Calculated properties

Formula, Symmetry, Functional, net spin moment [μ_B/atom]
orthorhombic ZnY2Se4, Pnma, r2SCAN+rVV10, 0.0